{"formula": "clean Cu₂O(111) slab", "case": "Cl atom (bonded to Cu of the surface) of reacted Si(nPr)Cl3 (split into C3H7Cl2Si (on Cu and O) and Cl (on Cu)), coverage 0.81 per nm²", "xc": "HSE06 ΔSCF on r2SCAN+rVV10 geometries", "remark": "its lab check passed, but had no case like this; another termination may be more stable; the surface is metastable, as it has a lower form; includes a rearrangement of the slab; other products may be lower", "Cl 2p3/2 core ionization energy (relative to the vacuum level of the surface with no adsorbate, calibrated using one experimental peak) [eV]": 203.08}
{"formula": "Au", "sg": "Fm-3m", "case": "F migration by the interstitial mechanism", "xc": "r2SCAN+rVV10 on rescaled r2SCAN geometries", "remark": "not checked against measurements", "activation barrier for 3D migration neglecting zero-point vibrational energy [eV]": 0.36, "3D diffusion barrier with r2SCAN zero-point correction [eV]": 0.35}
{"formula": "perovskite cell of 8 CaTiO₃ units with 1 of its calcium atoms replaced by lead", "case": "stress-free", "xc": "LDA", "remark": "not checked against measurements; the perovskite cell's tilts and polarity may come from its cation order", "ΔE vs. 0.875 CaTiO₃ (perovskite) + 0.125 PbTiO₃ (perovskite) [meV per formula unit]": 50.2}
{"formula": "isomerization of adsorbed cyclo[C(CF₃)CHC(CF₃)OSiO] to adsorbed SiOC(CF₃)(CHC(CF₃)(O)) on the (111) facet of Ir", "xc": "optB88-vdW//rev-vdW-DF2", "remark": "not checked against measurements", "surface reaction energy ΔE, each adsorbate in its own cell [eV]": 0.34}
{"formula": "gaseous Mn(OH)(hfac)", "case": "name: (hexafluoroacetylacetonato)(hydroxo)manganese", "xc": "ωB97M-V without VV10//ωB97X-D3(BJ)", "remark": "not checked against measurements", "static isotropic electronic polarizability α_iso [Å^3]": 15.5}
{"formula": "PtH₂(CO)₂···AlH₂(CH₃) product complex formed by gas-phase ligand exchange between PtH(CH₃)(CO)₂ and AlH₃", "case": "singlet", "xc": "ωB97X-D3(BJ)", "Pt-C internuclear distance for the bond broken in going from reactants to products [Å]": 3.91, "bond order (Mayer) of the Pt–C bond broken on going from reactants to products": 0.00, "Al-H internuclear distance for the bond broken in going from reactants to products [Å]": 1.85, "bond order (Mayer) of the Al–H bond broken on going from reactants to products": 0.41, "distance between the Pt and H atoms that become bonded in the reaction [Å]": 1.75, "Mayer bond order of the Pt–H bond formed in the reaction": 0.48}
{"formula": "(100) silicon substrate, originally bare with buckled dimers in a p(2×2) pattern, that has taken up 3.4 × 10¹⁴ Br atoms cm⁻²", "case": "recoil ejection of SiBr from the surface, kick along the outward normal to the group SiBr as a whole, which has 3 Si-Si bonds to the surface and whose Si lies 2.08 Å below the highest atom, 1.18 nm² cell at 0 K", "xc": "r2SCAN molecular dynamics", "remark": "not checked against measurements", "estimated outward kinetic energy E_k retained by SiBr after ejection by a recoil of 17.28 eV [eV]": 7.79, "estimated outward kinetic energy E_k retained by SiBr after ejection by a recoil of 21.51 eV [eV]": 13.30}
{"formula": "second transition state for Ge–O bond cleavage in Ge(OH)₃-OGe(OH)₃ (GeO₂ cluster model) by HF in aqueous solution", "case": "4 further explicit waters, etchant at 1 mol/L, associative path; at this point: Ge-O breaks and H transfer", "xc": "B3LYP-D4/C-PCM", "d(Ge–O) for the bond to the leaving group [Å]": 2.049, "absolute value of the imaginary frequency [cm⁻¹]": 667}
{"formula": "zinc-blende GaAs", "case": "Ga-N pair (Ga(As)–N(As)), charge 0, Cs symmetry, atom: the defect's N, with 4 Ga as neighbours", "xc": "r2SCAN", "remark": "the ground state's spin is unsure; a nearby empty level may soften the modes too much; another spin is lower in r2SCAN", "largest principal self-force constant with all other atoms frozen [eV/Å²]": 11.1, "self-force constant along the middle principal axis with the rest of the lattice frozen [eV/Å²]": 10.0, "smallest eigenvalue of the on-site force-constant matrix with all other atoms held fixed [eV/Å²]": 9.89}
{"formula": "gaseous IrMeF3", "case": "name: trifluoro(methyl)iridium", "xc": "G0W0@ωB97X-D3(BJ)//ωB97X-D3(BJ)", "remark": "not checked against measurements; a ground state's spin is unsure", "E_B of occupied level 1 (numbered from the HOMO, degenerate levels grouped) [eV]": 11.1, "E_B of occupied level 2 (numbered from the HOMO, degenerate levels grouped) [eV]": 11.2, "E_B of occupied level 3 (numbered from the HOMO, degenerate levels grouped) [eV]": 12.0, "E_B of occupied level 4 (numbered from the HOMO, degenerate levels grouped) [eV]": 12.2, "E_B of occupied level 5 (numbered from the HOMO, degenerate levels grouped) [eV]": 12.4, "E_B of occupied level 6 (numbered from the HOMO, degenerate levels grouped) [eV]": 13.2}
{"formula": "wurtzite-phase Al₀.₇₅Y₀.₂₅N(0001) layer between two tungsten (110) contacts held at the same potential", "case": "8 cation planes thick, ordered alloy with zigzag chains of the rarer cation, bcc W strained to fit the film, single domain", "xc": "PBEsol with a finer k-mesh on r2SCAN+rVV10 geometries", "remark": "the same calculation in r2SCAN+rVV10 missed its lab check; the electrode is strained by up to 5.4%; an interface reacted; includes any change in the interface's bonding", "electron barrier change ΔΦ_n upon polarization switching (away from the electrode minus toward it) [eV]": -0.78}
{"formula": "wurtzite-phase Al₀.₆₇Sc₀.₃₃N(0001) layer between two molybdenum (110) contacts held at the same potential", "case": "8 cation planes thick, ordered alloy with zigzag chains of the rarer cation, bcc Mo strained to fit the film, abrupt single-domain model, polarized from bottom to top, with one N vacancy in the layer of cation plane 5 from the bottom, one per 83 Å², neutral cell, planes counted from the interface that the polarization points away from", "xc": "r2SCAN+rVV10", "remark": "not checked against measurements", "out-of-plane polar displacement of cations relative to anions in cation layer 1 [Å]": 0.51, "out-of-plane polar displacement of cations relative to anions in cation layer 2 [Å]": 0.48, "out-of-plane polar displacement of cations relative to anions in cation layer 3 [Å]": 0.48, "out-of-plane polar displacement of cations relative to anions in cation layer 4 [Å]": 0.48, "out-of-plane polar displacement of cations relative to anions in cation layer 5 [Å]": 0.52, "out-of-plane polar displacement of cations relative to anions in cation layer 6 [Å]": 0.55}
{"formula": "the aqueous cleavage of the Si-O bond of Si(GeH3)3-OH (a cluster model of SiGe) by HF with H3O⁺", "case": "3 further explicit waters, etchant at 1 mol/L, its parts already together, associative path", "xc": "ωB97M-V/SMD//B3LYP-D4", "remark": "this method missed its lab check", "complexation free energy at 25 °C (reactant complex minus separated reactants) [kJ mol⁻¹]": 19.0, "G(TS1) − G(separated reactants) for Si–F bond formation with H transfer at 25 °C [kJ mol⁻¹]": 37.1, "Gibbs energy of the addition intermediate at 25 °C measured from the isolated reactants [kJ mol⁻¹]": 30.2, "ΔG_PC relative to isolated reactants (T = 25 °C) [kJ mol⁻¹]": 1.0}
{"formula": "amorphous 2:1:3 indium-gallium-zinc oxide", "case": "O atom (bonded to 4 Zn; 3.04 Å from the defect) at an O vacancy holding one H (charge +1; as H on metal; the missing O was bonded to 2 In and 2 Zn; nearest metals Zn at 2.0 Å, In at 2.3 Å, In at 2.3 Å, Zn at 3.0 Å and Zn at 3.1 Å)", "xc": "r2SCAN", "remark": "such values missed their lab check; a learned potential made the glass", "¹⁷O quadrupole coupling C_Q (eQV_zz/h) [MHz]": -2.88, "EFG tensor asymmetry": 0.38}
{"formula": "cubic CdTe", "case": "Sb dopant on a Cd site, in the growth that favours it most, with chemical potentials relative to the elements of 0 eV for Sb and -0.81 eV for Cd", "xc": "r2SCAN+rVV10 with HSE06 band edges", "remark": "the defect may not keep this charge in a larger cell; an unsure finite-size correction; not checked against measurements", "formation energy E_f of the defect with charge +3 for a Fermi level at the top of the valence band [eV]": 0.77}
{"formula": "a-InGaZnO₄ (cooling rate 3 K/ps)", "case": "O atom (of those within 4 Å) whose 1s level changes most at an O vacancy holding one H (charge +1)", "xc": "LAK on r2SCAN geometries", "remark": "such values missed their lab check; a learned potential made the glass; some sites include a lasting rearrangement of the glass", "mean magnitude of the nuclear quadrupole coupling constant C_Q of ¹⁷O over the 3 sites bonded to 1 In, 1 Ga and 1 Zn [MHz]": 3.83}
{"formula": "the reaction HCOOH* → HCOO* + H* on Ru(0001) precovered with 5.9 CO per nm²", "case": "1.02 nm² cell", "xc": "optB88-vdW//rev-vdW-DF2", "remark": "the same calculation in rev-vdW-DF2 missed its lab check on clean surfaces' barriers", "transition-state energy relative to the adsorbed reactant [eV]": 0.36, "E_a of the reverse step, with the products adsorbed apart as the reference [eV]": 1.30, "transition-state energy relative to that on the clean surface, both referenced to the gas phase [eV]": -0.04}
{"formula": "CH₃N(CH₃)CH₂CH₂NCH₂* on Al-terminated Ni₂Al₃(101̄1)", "xc": "r2SCAN+rVV10//rev-vdW-DF2", "remark": "the same calculation in rev-vdW-DF2 missed its lab check on binding energies", "harmonic-oscillator adsorption free energy at 10 Pa, 200 °C [eV]": -1.74, "harmonic-oscillator adsorption free energy at 10 Pa, 300 °C [eV]": -1.42, "harmonic-oscillator adsorption free energy at 10 Pa, 400 °C [eV]": -1.09}
{"formula": "amorphous HfO2 with 6.7 OH per nm², then modified (OH replaced by Cl: 6.7 per nm²)", "case": "recoil ejection of HfCl from the surface, kick along the outward normal to the group HfCl as a whole with ligands that it shared with its neighbours, which has 3 Hf-O, 3 Hf-Cl and 1 Cl-Hf bonds to the surface and whose Hf lies 3.66 Å below the highest atom, 1.19 nm² cell at 0 K", "xc": "r2SCAN+rVV10 on r2SCAN geometries", "remark": "not checked against measurements; a learned potential made the glass", "unrelaxed removal energy of neutral HfCl (all atoms fixed) [eV]": 19.53}
{"formula": "XeF2 adsorbed on bare rutile TiO2(110)", "case": "coverage 0.87 per nm², intact", "xc": "r2SCAN+rVV10", "remark": "at best metastable, as a reacted form is lower in r2SCAN+rVV10", "minimum F-Ti distance between adsorbate F and surface Ti [Å]": 2.14, "maximum adsorption-induced Xe–F bond length change [Å]": 0.095}
{"formula": "bixbyite In₂O₃", "case": "Al-Ga pair (Al(In)–Ga(In)), charge +1, spin 1/2, on the In site with 6 O at a mean 2.18 Å and the In site with 6 O at a mean 2.19 Å, about C1 symmetry, nucleus: Al with 6 O at 1.91 to 2.05 Å, part of the defect, 1.96 Å from the atom with the most spin", "xc": "HSE06", "remark": "the isotropic part lacks core polarization", "smallest-magnitude principal value of the ²⁷Al hyperfine tensor [MHz]": -19.8, "principal ²⁷Al hyperfine coupling of second-largest magnitude [MHz]": -22.6, "largest-magnitude principal value of the ²⁷Al hyperfine tensor [MHz]": -23.1}
{"formula": "dangling bond on a Ga atom bonded to three N, with S added, near the interface of SiO₂ on the polar orientations of GaN", "case": "0.7 Å into the GaN from interface 1, the Ga face, (0001), of GaN against SiO2", "xc": "HSE06", "remark": "one site in one model; the passivant doesn't stay bonded at the defect; the defect moves or rebonds away from this site; its rebonding leaves an atom further out short of a bond; its depth differs with its charge; this method missed its lab check", "Fermi contact coupling of 69Ga at the atom carrying the most spin, charge state +4 [MHz]": 2927.8}
{"formula": "zinc-blende GaP", "case": "N-vacancy pair (N(P)–Va(Ga)), charge -2, spin 1/2, about C1 symmetry, nucleus: P with 4 Ga at 2.36 to 2.38 Å, 3.94 Å from the atom with the most spin", "xc": "PBEsol on HSE06 geometries", "remark": "the isotropic part lacks core polarization; in a test radical the isotropic part was over 25% off the all-electron value", "isotropic ³¹P hyperfine coupling constant [MHz]": 20.5, "³¹P dipolar HFC A_dip (A∥ = A_iso + 2A_dip) [MHz]": 11.4}
{"formula": "2-atom Bi nucleus on a Pt(111) substrate", "case": "lowest form found, unreacted with the surface", "xc": "PBEsol", "remark": "the same calculation in r2SCAN+rVV10 missed its lab check", "island binding energy per atom with respect to well-separated adatoms (> 0 if bound) [eV]": -0.20, "detachment energy of one atom to an isolated adatom [eV]": -0.40, "per-atom atomization energy of the supported cluster, to free atoms and the bare surface [eV]": 4.59}